First-principles data

## ordered Ta$_{3}$Te$_{1.5}$S$_{0.5}$ in Amm2
vdW-DF-cx results
remark: doubtful: it includes the strain energy of another functional's geometry
energy of mixing from Ta3Te2 and Ta3S2 in the I4/mmm structure: 10.37 meV/atom

## Ta$_{3}$TeS in Cmcm
SevenNet-l3i5 (machine-learned potential) results
remark: doubtful: it includes the strain energy of another functional's geometry
energy of mixing from Ta3Te2 and Ta3S2 in the I4/mmm structure: -14.51 meV/atom